Calculated properties

formula; symmetry; system; theory; remark; result
Ti2RuAl3; P63/mmc; (10-10) surface, 4.4 Å film; DFT-PBEsol; -; density of states within about 0.2 eV of the Fermi level 1.299 states/eV per atom
T′-La4Ni3O8; -; substitutional ruthenium impurity at the nickel site (RuNi) (site 1 of 2), substitution level 1/6; PBEsol+U; -; "density of states within about 0.4 eV of the Fermi level 0.169 states/eV per atom; spin polarisation near the Fermi level -48.60 %; net spin moment of the cell 6.81 μB; largest spin moment on one atom 1.340 μB"
Cu1 Ir1 Ni6; Fmmm; -; PBEsol+DMFT; -; "largest lasting moment of a d shell in the paramagnet 0.295 μB; largest instantaneous moment of a d shell 1.046 μB; mass enhancement of the quasiparticles 1.835"
Ba1 Sr15; P4/mmm; neutral missing strontium atom (VSr) (site 6 of 7), Sr-rich limit, 32-atom supercell; DFT-r2SCAN; -; formation energy 1.12 eV
Co3Pt3Ni2; Immm; -; PET-OMat-S (machine-learned potential); -; lowest optical phonon at the zone centre (negative if imaginary) 89.38 cm⁻¹
Ti6Al2N; P-3m1; -; optB88-vdW; -; density of states within about 0.4 eV of the Fermi level 1.021 states/eV per atom
Cd1 Hg2 Se5 Zn2; Imm2; (010) surface, film thickness 6.3 Å; DFT-PBEsol; -; surface energy 0.33 J/m2
Hf7TaC6N2; Cm; neutral Hf vacancy (site 7 of 7), 48-atom cell; DFT-r2SCAN; -; density of states within about 0.4 eV of the Fermi level 0.159 states/eV per atom
Bi1 O6 Sc1 Sr2; R-3; substitutional barium impurity at the strontium site (BaSr), substitution level 1/8; DFT-r2SCAN; -; "lattice constant a 5.847 Å; lattice constant c 14.15 Å; mean distance from the doped site to its 3 nearest neighbours 2.642 Å; change in volume per atom 0.884 %"
Sr2Ag4BiSb3; C222; As substituting for Sb (4-fold site), 1 in 9; optB88-vdW; doubtful: it includes the strain energy of another functional's geometry; substitution energy -0.02 eV
Al1 Na1 Se2; C2/c; (010) surface, film thickness 13.2 Å; DFT-PBEsol; -; ionization potential 5.93 eV
Mo1 Si1 Ti1; Pnma; (001) surface, film thickness 4.0 Å; r²SCAN+D3(BJ)-ATM; doubtful: it includes the strain energy of another functional's geometry; surface energy 2.82 J/m2
NbMn4In; F-43m; Ge substituting for In, 1 in 4; DFT-PBEsol; -; "density of states within about 0.4 eV of the Fermi level 1.165 states/eV per atom; spin polarisation near the Fermi level 31.36 %; net spin moment of the cell 12.29 μB; largest spin moment on one atom 0.847 μB"
C5 Cr1 Ta1 Ti3; R3m; substitutional niobium impurity at the titanium site (NbTi) (site 3 of 3), substitution level 1/12; DFT-r2SCAN; -; "density of states within about 0.4 eV of the Fermi level 0.280 states/eV per atom; spin polarisation near the Fermi level 34.88 %; net spin moment of the cell 9.442 μB; largest spin moment on one atom 2.197 μB"
Ir2 La1 Sb1 Sn1; P4/nmm; (100) surface, film thickness 8.8 Å; DFT-r2SCAN; -; "mean distance to the nearest neighbour 2.728 Å; distance between the film's outermost nuclei 7.236 Å; shortest distance between two atoms 2.573 Å"
MgY2; P4/mmm; -; mBEEF; -; density of states within about 0.2 eV of the Fermi level 1.249 states/eV per atom